## BaY2Te4 (Pnma)
r2SCAN+rVV10 results
compression modulus: 44 GPa

## Na5CuHf3Te3O18 (P-1, #2)
r2SCAN results
compression modulus: 74 GPa

## MgPt3Sn5 (Imm2, #44)
PBEsol results
compression modulus: 105 GPa

## alpha-gallium germanium telluride
r2SCAN+D4 results
compression modulus: 31 GPa

## NaLiBe3O4 (C2/m, #12)
r2SCAN results
compression modulus: 90 GPa

## FeCo2Ni2 (I4/mmm, #139)
r2SCAN results
compression modulus: 208 GPa

## Sn2PBr (R-3m, #166)
r2SCAN+rVV10 results
compression modulus: 46 GPa

## LiCu5Pt6O12 (P2/m, #10)
r2SCAN results
compression modulus: 168 GPa